DFT results

GGA-PBE gives PbGeZrTiO₆ (Pmm2) (fixed SnPbZrTiO₆ cell) a CBM effective mass of 0.42 mₑ.
SevenNet-l3i5+D3(BJ) (machine-learned potential) gives BiSb₅Te₉ (Cm) a mean atomic volume of 31.8 A^3/atom.